First-principles data

ZnTe (P42/mnm), (100) surface, 11.1 Å film by hybrid DFT (HSE06) -> E_vac − E_VBM 5.84 eV; vs experiment: ZnTe (F-43m): ionisation energy 5.79 eV
A15 V3Au (Pm-3n) by vdW-DF-cx -> density of states within about 0.4 eV of the Fermi energy 1.427 states/eV per atom
Pt7Ni (Fm-3m), Fe substituting for Ni, 1 in 4 by DFT-PBEsol (remark: doubtful) -> ΔE_sub -0.70 eV
WRu2 (I41/amd), (001) surface, 11.7 Å film by PBEsol+DMFT -> calculated E_gap 0.00 eV